Calculated properties

When BaCu₂Ga (space group R3̄m) (r²SCAN geometry) is calculated with r2SCAN with spin–orbit coupling + Boltzmann transport with a constant mean free path (remark: the same calculation in r2SCAN missed its lab check; so anisotropic that a polycrystal's value can lie far from the mean), the single-band carrier concentration at 295 K from the absolute value of the mean RH is 3.85 ×10²² cm⁻³ and the carrier Hall mobility normalised to a mean free path of 1 nm at 295 K is 1.12 cm² V⁻¹ s⁻¹.